CaScSe2 in P4/mmm, on the lattice of CaYSe2 by HSE06 -> theoretical energy gap 0.00 eV
CaBeGe in F-43m by GW (G0W0 from r2SCAN) -> theoretical energy gap 1.11 eV
TiNiCuAl in F-43m, +0.5% biaxial strain in the (001) plane by r2SCAN+rVV10 -> theoretical energy gap 0.00 eV
LuAl3O6 in R3 by HSE06 -> theoretical energy gap 6.97 eV